Q: What does r²SCAN+rVV10 shifted to the HSE06 gap give for AuRbCl2 in R-3m?
A: The onset of direct absorption at 1 per μm is 5.57 eV, the theoretical onset above band gap is 0.58 eV, the onset of direct absorption at 10 per μm is 6.12 eV, the direct absorption at 589 nm is 0.00 per μm and the efficiency of an ideal solar cell 0.5 μm thick by direct absorption is 0.0 %.

Q: What does r²SCAN+rVV10 shifted to the HSE06 gap give for TlCs2Sb2Cl9 in P-3m1?
A: The onset of direct absorption at 1 per μm is 3.00 eV, the theoretical onset above band gap is 0.09 eV, the onset of direct absorption at 10 per μm is 3.21 eV, the direct absorption at 589 nm is 0.00 per μm and the efficiency of an ideal solar cell 0.5 μm thick by direct absorption is 4.4 %.

Q: What does r²SCAN shifted to the HSE06 gap give for Ti2Ba3O7 in Fmm2?
A: The onset of direct absorption at 1 per μm is 4.14 eV, the theoretical onset above band gap is 0.27 eV, the onset of direct absorption at 10 per μm is 4.49 eV, the direct absorption at 589 nm is 0.00 per μm and the efficiency of an ideal solar cell 0.5 μm thick by direct absorption is 0.0 %.

Task: estimate the r²SCAN shifted to the HSE06 gap result for Gd2W3O12 in C2/c.
Answer: onset of direct absorption at 1 per μm 5.47 eV, theoretical onset above band gap 0.24 eV, onset of direct absorption at 10 per μm 5.62 eV, direct absorption at 589 nm 0.00 per μm and efficiency of an ideal solar cell 0.5 μm thick by direct absorption 0.0 %

Task: estimate the r²SCAN shifted to the HSE06 gap result for AlLiB2O5 in C2/c.
Answer: onset of direct absorption at 1 per μm 7.61 eV, theoretical onset above band gap 0.41 eV, onset of direct absorption at 10 per μm 9.09 eV, direct absorption at 589 nm 0.00 per μm and efficiency of an ideal solar cell 0.5 μm thick by direct absorption 0.0 %

Q: What does r²SCAN shifted to the HSE06 gap+SOC give for Pb2MgB2O6 in C2/m?
A: The onset of direct absorption at 1 per μm is 3.78 eV, the theoretical onset above band gap is 0.41 eV, the onset of direct absorption at 10 per μm is 4.08 eV, the direct absorption at 589 nm is 0.00 per μm and the efficiency of an ideal solar cell 0.5 μm thick by direct absorption is 0.2 %.

Task: estimate the r²SCAN shifted to the HSE06 gap result for Sm2O2Se in P-3m1 (remark: 4f levels left out).
Answer: onset of direct absorption at 1 per μm 4.08 eV, theoretical onset above band gap 0.96 eV, onset of direct absorption at 10 per μm 4.67 eV, direct absorption at 589 nm 0.00 per μm and efficiency of an ideal solar cell 0.5 μm thick by direct absorption 0.1 %

Task: estimate the r²SCAN+rVV10 shifted to the HSE06 gap result for C32H26CuN8O10 in P-1.
Answer: onset of direct absorption at 1 per μm 4.18 eV, theoretical onset above band gap 0.42 eV, onset of direct absorption at 10 per μm 4.46 eV, direct absorption at 589 nm 0.00 per μm and efficiency of an ideal solar cell 0.5 μm thick by direct absorption 0.0 %

Task: estimate the r²SCAN shifted to the HSE06 gap result for K2SrCuN6O12 in Fmmm.
Answer: onset of direct absorption at 1 per μm 2.86 eV, theoretical onset above band gap 0.02 eV, onset of direct absorption at 10 per μm 4.26 eV, direct absorption at 589 nm 0.00 per μm and efficiency of an ideal solar cell 0.5 μm thick by direct absorption 3.8 %

Q: What does r²SCAN shifted to the HSE06 gap give for YbTiSbO6 in P312?
A: The onset of direct absorption at 1 per μm is 4.62 eV, the theoretical onset above band gap is 0.08 eV, the onset of direct absorption at 10 per μm is 4.67 eV, the direct absorption at 589 nm is 0.00 per μm and the efficiency of an ideal solar cell 0.5 μm thick by direct absorption is 0.0 %.

Task: estimate the r²SCAN shifted to the HSE06 gap result for Ti2MgCaO6 in R3.
Answer: onset of direct absorption at 1 per μm 5.28 eV, theoretical onset above band gap 0.02 eV, onset of direct absorption at 10 per μm 5.36 eV, direct absorption at 589 nm 0.00 per μm and efficiency of an ideal solar cell 0.5 μm thick by direct absorption 0.0 %

Task: estimate the r²SCAN+rVV10 shifted to the HSE06 gap result for PdGa2Br6Cl2 in C2/m.
Answer: onset of direct absorption at 1 per μm 2.90 eV, theoretical onset above band gap 0.10 eV, onset of direct absorption at 10 per μm 3.48 eV, direct absorption at 589 nm 0.00 per μm and efficiency of an ideal solar cell 0.5 μm thick by direct absorption 5.2 %

Task: estimate the r²SCAN shifted to the HSE06 gap result for CuTmS2 in Pnma (remark: 4f levels left out).
Answer: onset of direct absorption at 1 per μm 3.01 eV, theoretical onset above band gap 0.32 eV, onset of direct absorption at 10 per μm 3.40 eV, direct absorption at 589 nm 0.00 per μm and efficiency of an ideal solar cell 0.5 μm thick by direct absorption 4.1 %

Task: estimate the r²SCAN+rVV10 shifted to the HSE06 gap result for CdGe5Br12 in C2/m.
Answer: onset of direct absorption at 1 per μm 3.39 eV, theoretical onset above band gap 0.34 eV, onset of direct absorption at 10 per μm 3.79 eV, direct absorption at 589 nm 0.00 per μm and efficiency of an ideal solar cell 0.5 μm thick by direct absorption 2.4 %

Q: What does r²SCAN shifted to the HSE06 gap give for PuSrF5 in C2/c?
A: The onset of direct absorption at 1 per μm is 3.43 eV, the theoretical onset above band gap is 0.01 eV, the onset of direct absorption at 10 per μm is 6.24 eV, the direct absorption at 589 nm is 0.00 per μm and the efficiency of an ideal solar cell 0.5 μm thick by direct absorption is 0.9 %.

Task: estimate the r²SCAN shifted to the HSE06 gap result for CuKPO4 in Cmce.
Answer: onset of direct absorption at 1 per μm 4.05 eV, theoretical onset above band gap 0.07 eV, onset of direct absorption at 10 per μm 4.05 eV, direct absorption at 589 nm 0.00 per μm and efficiency of an ideal solar cell 0.5 μm thick by direct absorption 0.0 %

Task: estimate the r²SCAN+rVV10 shifted to the HSE06 gap result for TlK2RbBr6 in R3.
Answer: onset of direct absorption at 1 per μm 2.99 eV, theoretical onset above band gap 0.07 eV, onset of direct absorption at 10 per μm 3.15 eV, direct absorption at 589 nm 0.00 per μm and efficiency of an ideal solar cell 0.5 μm thick by direct absorption 4.4 %

Task: estimate the r²SCAN+rVV10 shifted to the HSE06 gap result for C13H13N3O2 in P21.
Answer: onset of direct absorption at 1 per μm 4.94 eV, theoretical onset above band gap 0.18 eV, onset of direct absorption at 10 per μm 5.18 eV, direct absorption at 589 nm 0.00 per μm and efficiency of an ideal solar cell 0.5 μm thick by direct absorption 0.0 %

Q: What does r²SCAN shifted to the HSE06 gap give for Rb2PaTaO6 in P4mm?
A: The onset of direct absorption at 1 per μm is 5.19 eV, the theoretical onset above band gap is 0.35 eV, the onset of direct absorption at 10 per μm is 5.35 eV, the direct absorption at 589 nm is 0.00 per μm and the efficiency of an ideal solar cell 0.5 μm thick by direct absorption is 0.0 %.

Task: estimate the r²SCAN shifted to the HSE06 gap result for AgC2N5 in P21/c.
Answer: onset of direct absorption at 1 per μm 4.41 eV, theoretical onset above band gap 0.03 eV, onset of direct absorption at 10 per μm 4.56 eV, direct absorption at 589 nm 0.00 per μm and efficiency of an ideal solar cell 0.5 μm thick by direct absorption 0.0 %

Q: What does r²SCAN+U+rVV10 shifted to the HSE06 gap give for CrPbKCl6 in P312?
A: The onset of direct absorption at 1 per μm is 3.51 eV, the theoretical onset above band gap is 0.12 eV, the onset of direct absorption at 10 per μm is 4.79 eV, the direct absorption at 589 nm is 0.00 per μm and the efficiency of an ideal solar cell 0.5 μm thick by direct absorption is 0.5 %.

Task: estimate the r²SCAN+rVV10 shifted to the HSE06 gap result for C16H12Cl3NO3 in P-1.
Answer: onset of direct absorption at 1 per μm 3.81 eV, theoretical onset above band gap 0.01 eV, onset of direct absorption at 10 per μm 4.24 eV, direct absorption at 589 nm 0.00 per μm and efficiency of an ideal solar cell 0.5 μm thick by direct absorption 0.2 %

Q: What does r²SCAN shifted to the HSE06 gap give for VO2F in Cc?
A: The onset of direct absorption at 1 per μm is 3.57 eV, the theoretical onset above band gap is 0.23 eV, the onset of direct absorption at 10 per μm is 4.01 eV, the direct absorption at 589 nm is 0.00 per μm and the efficiency of an ideal solar cell 0.5 μm thick by direct absorption is 1.2 %.

Q: What does r²SCAN+rVV10 shifted to the HSE06 gap give for C26H36N2O6P2 in P-1?
A: The onset of direct absorption at 1 per μm is 5.61 eV, the theoretical onset above band gap is 0.05 eV, the onset of direct absorption at 10 per μm is 5.92 eV, the direct absorption at 589 nm is 0.00 per μm and the efficiency of an ideal solar cell 0.5 μm thick by direct absorption is 0.0 %.

Task: estimate the r²SCAN shifted to the HSE06 gap result for Ca2GdTaO6 in Pc.
Answer: onset of direct absorption at 1 per μm 6.16 eV, theoretical onset above band gap 0.14 eV, onset of direct absorption at 10 per μm 6.39 eV, direct absorption at 589 nm 0.00 per μm and efficiency of an ideal solar cell 0.5 μm thick by direct absorption 0.0 %

Task: estimate the r²SCAN+rVV10 shifted to the HSE06 gap result for BSCl in Pnma.
Answer: onset of direct absorption at 1 per μm 3.89 eV, theoretical onset above band gap 0.06 eV, onset of direct absorption at 10 per μm 5.39 eV, direct absorption at 589 nm 0.00 per μm and efficiency of an ideal solar cell 0.5 μm thick by direct absorption 0.1 %

Q: What does r²SCAN shifted to the HSE06 gap give for SnCsF3 in Pnma?
A: The onset of direct absorption at 1 per μm is 4.77 eV, the theoretical onset above band gap is 0.05 eV, the onset of direct absorption at 10 per μm is 4.83 eV, the direct absorption at 589 nm is 0.00 per μm and the efficiency of an ideal solar cell 0.5 μm thick by direct absorption is 0.0 %.

Q: What does r²SCAN shifted to the HSE06 gap give for MgKPO4 in P21/c?
A: The onset of direct absorption at 1 per μm is 7.73 eV, the theoretical onset above band gap is 1.23 eV, the onset of direct absorption at 10 per μm is 8.35 eV, the direct absorption at 589 nm is 0.00 per μm and the efficiency of an ideal solar cell 0.5 μm thick by direct absorption is 0.0 %.

Task: estimate the r²SCAN+rVV10 shifted to the HSE06 gap result for C4H9CdCl3N2O in P21/c.
Answer: onset of direct absorption at 1 per μm 5.65 eV, theoretical onset above band gap 0.23 eV, onset of direct absorption at 10 per μm 5.68 eV, direct absorption at 589 nm 0.00 per μm and efficiency of an ideal solar cell 0.5 μm thick by direct absorption 0.0 %

Task: estimate the r²SCAN shifted to the HSE06 gap result for Cs4Rb3NaF8 in R-3m.
Answer: onset of direct absorption at 1 per μm 7.54 eV, theoretical onset above band gap 0.25 eV, onset of direct absorption at 10 per μm 8.35 eV, direct absorption at 589 nm 0.00 per μm and efficiency of an ideal solar cell 0.5 μm thick by direct absorption 0.0 %

Task: estimate the r²SCAN+rVV10 shifted to the HSE06 gap result for C19H17NO3 in P-1.
Answer: onset of direct absorption at 1 per μm 2.80 eV, theoretical onset above band gap 0.02 eV, onset of direct absorption at 10 per μm 2.85 eV, direct absorption at 589 nm 0.00 per μm and efficiency of an ideal solar cell 0.5 μm thick by direct absorption 4.6 %

Q: What does r²SCAN+rVV10 shifted to the HSE06 gap give for CsSrGaS3 in Cmcm?
A: The onset of direct absorption at 1 per μm is 2.97 eV, the theoretical onset above band gap is 0.15 eV, the onset of direct absorption at 10 per μm is 4.92 eV, the direct absorption at 589 nm is 0.00 per μm and the efficiency of an ideal solar cell 0.5 μm thick by direct absorption is 4.5 %.